Computed values

r2SCAN (Freysoldt) run on fourfold-coordinated vacancy adjacent to Sc in HfO2 at Δμ(O) = −1 eV (remark: Fermi level 2 eV below the conduction edge) finished: formation energy = 3.95 eV